{"formula": "interstitial H near the interface of monoclinic HfO2(001) on amorphous SiO2", "case": "0.5 Å into the amorphous SiO2 from interface 1, bonded to 1 O at charge +1, bonded to 2 Hf at charge -1", "xc": "DFT-HSE06", "remark": "one site in one model; a metastable level; the H stays a proton, with its electrons on the stack's own atoms; its depth differs with its charge; this method missed its lab check; includes rebonding", "vertical level above valence band of monoclinic HfO2 (charge -1 to 0) [eV]": 0.70, "relaxation energy after the vertical transition (charge -1 to 0) [eV]": 2.52, "mass-weighted displacement ΔQ between the charge states (0/-1) [amu^½ Å]": 6.1}